Within DD-PBE0 on HSE06 geometries, Mnᵢ in Si (charge +2, spin 5/2, about Td symmetry, nucleus: Si with 4 Si at 2.35 to 2.36 Å, 4.54 Å from the atom with the most spin, mean of 12 alike) is found to have an integrated spin magnetization in the atom's Voronoi volume of 0.008 electrons.